DFT results

When strontium tantalum oxide (SrTa2O6) (space group #162) ((10-10) biaxial strain, ε = +2.4%) is calculated with PBEsol, the energy relative to the unstrained cell is 7.214 meV/atom and the mean in-plane stress, positive in tension is 3.516 GPa.

When barium strontium niobium oxide (BaSrNb4O12) (space group #10) ((100) biaxial strain, ε = -2.4%) is calculated with PET-OMat-S (machine-learned potential), the energy relative to the unstrained cell is 8.104 meV/atom and the mean in-plane stress, positive in tension is -3.706 GPa.

We ran PET-OMAD-S (machine-learned potential) on RuIrNi3Al5 (space group P4mm) (+3% biaxial strain in the (001) plane, other dimensions held) and found that its energy relative to the unstrained cell is 25.47 meV/atom and its mean in-plane stress, positive in tension is 10.32 GPa.

We ran PET-OMAD-S (machine-learned potential) on Hf3TiC2S2 (space group #164) ((0001) biaxial strain, ε = +2.4%) and found that its energy relative to the unstrained cell is 16.31 meV/atom and its mean in-plane stress, positive in tension is 7.546 GPa.

We ran SevenNet-l3i5 (machine-learned potential) on Lu (space group #194) (under uniaxial strain of +0.75% in the [11-20] direction) and found that its energy relative to the unstrained cell is 0.194 meV/atom and its uniaxial stress, positive in tension is 0.274 GPa.

We ran SevenNet-0 (machine-learned potential) on rubidium tantalum telluride (Rb3TaTe4) (space group #217) ((001) biaxial strain, ε = +1.2%) and found that its energy relative to the unstrained cell is 0.735 meV/atom and its mean in-plane stress, positive in tension is 0.216 GPa.

When cesium chromium bromide (Cs2CrBr6) (space group #225) (under uniaxial strain of +2% in the [110] direction) is calculated with PET-OMat-S (machine-learned potential), the energy relative to the unstrained cell is 0.359 meV/atom and the uniaxial stress, positive in tension is 0.175 GPa.

When Hg3Zn3S4Se2 (space group #156) (under uniaxial strain of -1.5% in the [11-20] direction) is calculated with Stillinger-Weber (force field), the energy relative to the unstrained cell is 1.195 meV/atom and the uniaxial stress, positive in tension is -1.069 GPa.

We ran r²SCAN on RuCo2NiAl4 intermetallic (space group #123) ((100) biaxial strain, ε = -1.2%) (remark: doubtful) and found that its energy relative to the unstrained cell is 3.872 meV/atom and its mean in-plane stress, positive in tension is -4.333 GPa.

We ran r²SCAN on Pb2Sn2S3Te (space group #25) (under uniaxial strain of -2.4% in the [100] direction) and found that its energy relative to the unstrained cell is 2.925 meV/atom and its uniaxial stress, positive in tension is -1.360 GPa.

When CsICl6 (space group #148) (-4.5% equibiaxial strain in (0001), other strain components zero) is calculated with PBEsol+D3(BJ), the energy relative to the unstrained cell is 20.68 meV/atom and the mean in-plane stress, positive in tension is -3.208 GPa.

When CaAg2 (space group Imma) (+2% biaxial strain in the (001) plane, other dimensions held) is calculated with CHGNet 0.3.0 (machine-learned potential), the energy relative to the unstrained cell is 4.660 meV/atom and the mean in-plane stress, positive in tension is 1.556 GPa.

When a sheet of Ga4TeSeS2 (+0.75% uniaxial strain along a shortest lattice vector) is calculated with CHGNet 0.3.0 (machine-learned potential), the energy relative to the unstrained cell is 0.155 meV/atom and the uniaxial stress, positive in tension is 0.211 N/m.

When hafnium tin platinum selenide (HfSnPt2Se8) (space group #10) ((001) biaxial strain, ε = +0.75%) is calculated with rev-vdW-DF2, the energy relative to the unstrained cell is 0.896 meV/atom and the mean in-plane stress, positive in tension is 0.840 GPa.

We ran EAM (force field) on CoNiCu3 intermetallic (space group #8) (+3.6% [001]/[010] shear strain) and found that its energy relative to the unstrained cell is 4.158 meV/atom and its shear stress is 3.196 GPa.

We ran PBEsol on Cd3Hg2Se2Te3 (space group #8) ((001) biaxial strain, ε = +1.6%) (remark: doubtful: it relaxed to a cell whose proportions differ from the given one's by over 8%) and found that its energy relative to the unstrained cell is 3.645 meV/atom and its mean in-plane stress, positive in tension is 1.201 GPa.

We ran WC on plattnerite (PbO2) ((001) biaxial strain, ε = +2%) and found that its energy relative to the unstrained cell is 5.167 meV/atom and its mean in-plane stress, positive in tension is 2.937 GPa.

We ran MACE-MPA-0 (machine-learned potential) on hafnium titanium molybdenum silicide (HfTi4MoSi4) (space group #83) (under uniaxial strain of -1.2% in the [110] direction) and found that its energy relative to the unstrained cell is 1.667 meV/atom and its uniaxial stress, positive in tension is -2.893 GPa.

We ran EAM (force field) on MoAu4 (space group C2/m) (+2% biaxial strain in the (010) plane) and found that its energy relative to the unstrained cell is 2.943 meV/atom and its mean in-plane stress, positive in tension is 1.291 GPa.

When Ag3PS4 (space group #121) (-3% equibiaxial strain in (001), other strain components zero) is calculated with PBEsol+D3, the energy relative to the unstrained cell is 19.26 meV/atom and the mean in-plane stress, positive in tension is -5.490 GPa.

When Ba3In2As2P2 (space group #8) ((001) biaxial strain, ε = +0.75%) is calculated with PBEsol, the energy relative to the unstrained cell is 0.694 meV/atom and the mean in-plane stress, positive in tension is 0.556 GPa.

We ran r²SCAN on Hf2NiCu3AlGa (space group #156) ((0001) biaxial strain, ε = +1.5%) (remark: doubtful) and found that its energy relative to the unstrained cell is 6.083 meV/atom.

When Y2SeO6 (space group #121) ((110) biaxial strain, ε = -2%) is calculated with r²SCAN, the energy relative to the unstrained cell is 9.684 meV/atom and the mean in-plane stress, positive in tension is -5.561 GPa.

When Co3Cu intermetallic (space group #187) ((0001) biaxial strain, ε = -0.8%) is calculated with PET-OMat-S (machine-learned potential), the energy relative to the unstrained cell is 1.765 meV/atom and the mean in-plane stress, positive in tension is -3.243 GPa.